DFT results

triclinic Nb6HgS14 (P1, No. 1); HSE; calculated minimum direct band gap 0.24 eV